Calculated properties

Tl2LaBr5 [Pnma]
functional: DFT-r2SCAN
net magnetization: 0.00 Bohr magnetons per atom

MgF2 [Pa-3]
functional: DFT-HSE06
calculated band gap Eg: 9.39 eV
experimental value: MgF2 (P42/mnm): band gap 12.0 eV

Cu2NiSiO5 [C2/m]
functional: r²SCAN+U
E_form: -1.61 eV/atom

alpha-PbO2-type manganese difluoride(010) surface
functional: r²SCAN+U
surface energy: 0.61 J m⁻²

Mg3Nb6O11 [P-3m1]
functional: DFT-HSE06
E (HSE06): 255 GPa
elastic shear modulus μ at the HSE06 level: 99 GPa
K0: 202 GPa

Ag2SnTeS2 [Cmc21]
functional: derived from the RPA on the volume (on r²SCAN's orbitals)
ρ_RPA: 5.38 g/cm^3

Ba3SnN [P63/mmc]
functional: r²SCAN+rVV10
ρ_calc: 5.37 g/cm^3
energy above the lowest-energy combination of other phases: 13 meV/atom
cohesive energy per atom: 3.77 eV/atom
N(EF): 0.65 per eV per atom

MnCoCuGe2 [P3m1]
functional: DFT-r2SCAN
K0: 126 GPa

Ti3SiN [Cmcm]
functional: DFT-r2SCAN
shear modulus: 119 GPa
Young's modulus: 295 GPa

YSc3O6 [Ia-3]
functional: DFT-r2SCAN
ρ_calc: 4.21 g/cm^3
energy above the lowest-energy combination of other phases: 33 meV/atom
cohesive energy per atom: 7.15 eV/atom

AgAl3As2Te2 [P-4m2]
functional: DFT-HSE06
calculated band gap Eg: 1.53 eV

β-zirconium chloronitride
functional: diffusion Monte Carlo on cohesion (with LDA's fixed nodes, against r²SCAN+rVV10)
diffusion Monte Carlo correction to the cohesive energy: -0.02 eV/atom

KMgP [P4/nmm]
functional: r²SCAN+rVV10
ρ_calc: 2.12 g/cm^3
energy above the lowest-energy combination of other phases: -172 meV/atom
cohesive energy per atom: 2.91 eV/atom

Zr2TiN3 [Immm]
functional: DFT-r2SCAN
K0: 265 GPa

ordered Sc0.25Al0.75N(010) surface [Cm]
functional: DFT-r2SCAN
ionization potential (IP): 5.01 eV

Ti5Nb2O14 [Cmm2]
functional: r²SCAN+U
E_form: -3.19 eV/atom

Ta3BeB3 [Imm2]
functional: DFT-r2SCAN
K0: 281 GPa

Ti2Nb2C3 [R-3m]
functional: DFT-r2SCAN
net magnetization: 0.00 Bohr magnetons per atom

SrNiF4 [Cmc21]
functional: r²SCAN+U
shear modulus: 31 GPa
Young's modulus: 82 GPa

Hf4NbSn3 [I4/mcm]
functional: DFT-r2SCAN
shear modulus: 60 GPa
Young's modulus: 156 GPa

RbCu2Br3 [Cmcm]
functional: G0W0 from HSE06
minimum direct energy gap Eg from HSE06-based G₀W₀: 3.79 eV
Eg^dir − Eg (HSE06+G0W0): 0.05 eV

BaYF5 [C2/c]
functional: DFT-HSE06
calculated direct band gap: 9.58 eV

ordered Mg0.5Cd0.5TiO3(10-17) surface [R3]
functional: DFT-r2SCAN
surface energy: 1.05 J m⁻²

Ca2Pd4Ge3(110) surface [Cmce]
functional: DFT-r2SCAN
surface energy: 1.02 J m⁻²